Calculated properties

Compound, Symmetry, Case, Functional, Remark, Result
Ag₂S₄SnZn, I4̄2m, -, MS-PBEl, -, formation energy -0.30 eV per atom
CLiNS, Pnma, -, HSE, -, theoretical band gap 4.82 eV
In4AlP3Sb2, I-4m2, "(100) surface, 6.4 Å film", BEEF-vdW, -, ionization energy 4.88 eV
BaNiO₆SrU, F4̄3m, -, GGA-PBEsol, doubtful, hole mass (harmonic mean over directions) 1.931 m_e; largest spin moment on one atom 1.446 μB
HgPSb, P3m1, "bismuth substitutional on antimony (Bi_Sb), 1 in 9", GGA-PBEsol, -, lattice constant a 3.844 Å; lattice constant c 5.448 Å; mean distance from the doped site to its 3 nearest neighbours 2.763 Å; change in volume per atom 0.769 %
In2Ga2SSe3, P3m1, "Mn substituting for In (next to 1 In and 3 S), 1 in 8", r²SCAN+D3(BJ), -, lattice constant a 3.854 Å; lattice constant c 16.20 Å; mean distance from the doped site to its 4 nearest neighbours 2.460 Å; change in volume per atom -1.177 %
CoOsV₂, P4/mmm, -, GGA-PBEsol, -, magnetic moment 0.59 μB per atom
GeSiSn₂, Pm, -, GGA-PBEsol, without LO-TO splitting, highest zone-center phonon 354 cm⁻¹
At₄Hf, P1̄, "vanadium substitutional on hafnium, 1 in 6", HISS, doubtful, theoretical widest gap near the Fermi level 1.602 eV
Nb₃O₈V, C2/m, -, r²SCAN, doubtful: two programs disagree under PBEsol, formation energy -2.71 eV per atom
AlHfNiPd, P6̄m2, "(112̄0)-oriented surface, 6.2 Å film", HSE, doubtful: it includes the strain energy of another functional's geometry, surface energy 2.04 J/m²
Al₆C₃N₂, R3̄m, "silicon substitutional on carbon (Si_C) (4-fold site), 1 in 12", r²SCAN, -, substitution energy 5.07 eV
AlFe₂W, P4/mmm, "tin substitutional on aluminum (Sn_Al), 1 in 8", GGA-PBEsol, "doubtful: the cells may be in different spin or electronic states, so their differences needn't come from the stated change", lattice constant a 2.924 Å; lattice constant c 5.817 Å; mean distance from the doped site to its 8 nearest neighbours 2.581 Å; change in volume per atom 2.823 %
Hf2Pt2InSb, Fdd2, "neutral Li interstitial, 24-atom cell, from the pure elements", HSE, doubtful: it includes the strain energy of another functional's geometry, formation energy 0.63 eV
BiCu₆SbTe₈, Amm2, -, HSE, -, theoretical band gap 0.00 eV
MnIr4, I4/m, -, HSEsol, not the ground state, density of states within about 0.2 eV of the Fermi level 0.575 states/eV per atom; spin polarisation near the Fermi level 20.68 %; largest spin moment on one atom 4.068 μB
AlFeRuTi, F4̄3m, "copper substitutional on ruthenium (Cu_Ru), 1 in 8", SevenNet-0 (machine-learned potential), -, substitution energy 1.09 eV
S₆Sc₅, C2/m, -, GAM, -, density of states within about 0.4 eV of the Fermi level 0.446 states/eV per atom
PbSSeSn, P2₁/m, "(0 1 0)-oriented surface, 8.4 Å film", HSE12s, -, theoretical band gap 1.74 eV
Cs2CuAuBr6, I4/mmm, "(100) surface, 11.3 Å film", PET-OMAD-S+D3(BJ) (machine-learned potential), -, surface energy 0.32 J/m²
Al₂Cu₄TiZn, P4/mmm, -, GGA-PBEsol, -, density of states within about 0.4 eV of the Fermi level 0.393 states/eV per atom
Li2SiSe3, Cmc21, -, GGA-PBEsol, -, elastic Debye temperature 221.4 K
akimotoite (MgSiO3), R-3, "As substituting for Mg, 1 in 8", r²SCAN, -, substitution energy 9.34 eV
Ag₂Au₄Li₃, C2/m, -, HISS, -, theoretical band gap 0.00 eV